SCAN run on Hf₂NbB₆ (No. 191) finished: calculated electronic band gap = 0.00 eV